Simulation summary

When the reaction MoOF4 → MoOF3* + F* at a full inhibitor layer of aniline (bound by aniline + OH* → C6H6N* + H2O; 4.5 per nm²) on OH-terminated amorphous Al2O3 (7.2 OH nm⁻²) (1.11 nm² supercell, gas pressure 10 Pa) is calculated with transition-state theory on rev-vdW-DF2//r²SCAN+rVV10 (remark: not checked against measurements; from a constrained structure, not a true saddle; in the adsorbed product the ligand only bridges to the surface; one patch of a glass that a learned potential made; the product can fall back, so it assumes a further step that takes 1 s; the slab has a lower form; the top may be a constrained point on the way into the layer; with estimated vibrations), the log10 of the net turnover frequency in s⁻¹ at 250 °C, neglecting competing reactions is -16.2, the log10 of the net turnover frequency in s⁻¹ at 400 °C, neglecting competing reactions is -15.8 and the log10 of the net turnover frequency in s⁻¹ at 550 °C, neglecting competing reactions is -15.5.
We ran a collision-limit estimate on r²SCAN-D4//PBE0-D3(BJ) on the gas-phase reaction TaCl2(OiPr)3 → TaCl(OiPr)3 + Cl (remark: not checked against measurements) and found that its common logarithm of an upper bound on the high-pressure-limit rate constant in s⁻¹ at 200 °C is -31.3, its common logarithm of an upper bound on the high-pressure-limit rate constant in s⁻¹ at 300 °C is -22.8 and its common logarithm of an upper bound on the high-pressure-limit rate constant in s⁻¹ at 400 °C is -16.8.
When the reaction Al(C2H5)(acac)* → Al(acac)* + C2H5* on Al-terminated RuAl(100) (acac: acetylacetonate) is calculated with optB88-vdW//rev-vdW-DF2 (remark: the same calculation in rev-vdW-DF2 missed its lab check), the forward barrier E_a,fwd, referenced to the adsorbed reactant is 1.51 eV.
We ran r²SCAN + Landauer transport on an O atom in an interstitial site of the asymmetric 77° (9 -5 -4 -3)/(-3 8 -5 -7) GB in hcp Ru (site ranked 3 of 116 by stability with a machine-learned interatomic potential (1 = most stable), 1.09 solute atoms/nm²) (remark: this method missed its lab check on pure metals' clean boundaries) and found that its solute contribution to the specific grain boundary resistance is 0.056 fΩ m², its RA is 0.760 fΩ m², its mean probability of electron backscattering into the (9 -5 -4 -3) grain for incidence from that grain is 53.0 %, its mean probability of electron backscattering into the (-3 8 -5 -7) grain for incidence from that grain is 56.5 % and its G/A (Landauer) is 0.7206 ×10¹⁵ S/m².
When the reaction H* + H* → H2(g) (recombinative desorption) at the two atoms of one dimer (Si-H and Si-H) on H-covered Si(001)-2×1, with one Ge atom in the nearest like top site that isn't bonded to the site (2.36 nm² surface cell) is calculated with HSE06-D3(BJ)//r²SCAN+rVV10 with a CCSD(T) cluster correction (remark: not checked against measurements), the energy of reaction to the separated products is 2.19 eV, the energy of reaction to the adsorbed products (desorption not included) is 2.15 eV and the desorption energy of the volatile product is 0.05 eV.
When an isolated slab with 6 metal-atom layers built from bulk P42/nmc ZrO2 in the (110) orientation (atomic oxygen chemisorbed as peroxide, 1 per side in each 26 Å² surface cell, axes of the 3.6 × 3.6 × 5.2 Å cell) is calculated with r²SCAN+rVV10 (remark: not checked against measurements; it may have no barrier to the lower form; only metastable), the mean d(M–O_2c) at the surface is 2.03 Å, the mean Bader charge of 2-coordinate oxygen at the surface is -1.23 e, the mean d(M–O_4c) at the surface is 2.24 Å, the mean Bader charge of 4-coordinate oxygen at the surface is -1.34 e, the mean bond length of peroxide O bound to 2 cations (at the surface) is 2.24 Å and the mean Bader charge of peroxide O bound to 2 cations (at the surface) is -0.69 e.
We ran GGA-PBEsol on non-polar orthorhombic (Pbcn) HfO2 with Si on 6.25% of the cation sites, with the dopants filling adjacent cation planes in turn, normal to the polar phase's c axis (Hf30Si2O64 cell at its equilibrium lattice parameters) (remark: not checked against measurements) and found that its shortest edge length of the pseudo-cubic unit cell is 4.881 Å, its intermediate pseudocubic lattice constant is 5.134 Å and its longest pseudocubic lattice constant is 5.659 Å.
When the second intermediate in the aqueous cleavage of the Si-O bond of Si(OSiH3)3-OH (a cluster model of SiO2) by NH3 (3 further explicit waters, etchant at 1 mol/L, associative path; at this point: adduct) is calculated with ωB97M-V/SMD//B3LYP-D4, the WBI(Si–O_leaving) is 0.58, the intrinsic atomic orbital (IAO) charge on the Si center is 1.80 e, the IAO charge q(O) of the leaving atom is -0.87 e and the Wiberg bond index (WBI) for the new Si-N bond is 0.43.
When the etch step (*Si)2(*SiH)Si(OH) + HCl(g) → (*Si)2(*SiH)SiCl + H2O(g) (HCl replacing OH) on one-OH-one-H-per-dimer Si(100)-(2×1) with all OH on the same side of the row (1.18 nm² surface cell) is calculated with RPBE//r²SCAN+rVV10 (remark: not checked against measurements), the energy of adsorption before the reaction step (negative if bound) is -0.15 eV, the reaction energy from the separated reactants to the separated products is -0.20 eV, the reaction energy from the separated reactants to the adsorbed products, before desorption is -0.17 eV and the energy to desorb the gaseous product is -0.02 eV.
We ran DD-r²SCAN on a substitutional niobium atom in carbon [Fd-3m] (ground-state configuration in each charge state) and found that its isotropic elastic dipole in charge state -1 with the Fermi level at the VBM (positive for lattice expansion) is 45.7 eV.
We ran r²SCAN+rVV10//rev-vdW-DF2 on titanium monosilicide(011) surface [Pnma] (outer planes as cut: Si2/Si2/Ti2/Ti2 at depths of 0.0/0.6/1.4/2.1 Å, axes: 6.5 × 3.6 × 5.0 Å) (remark: not checked against measurements) and found that its work function φ is 5.14 eV.
We ran RPBE//r²SCAN+rVV10 on the reaction PhNMe2 → C8H10N* + H* (by C-H scission; PhNMe2 = N,N-dimethylaniline) on clean (110) surface of molybdenum (1.12 nm² supercell) (remark: not checked against measurements) and found that its ΔE, separated reactants → adsorbed products is -1.38 eV.